zinc-blende GeSi (F-43m), Sn on Si's site, ordered model, neutral
functional: DFT (r2SCAN)
distance from Sn to Ge (the 4 nearest Ge): 2.58 Å
stretching force constant between Sn and Ge (the 4 nearest Ge): 7.6 eV/Å²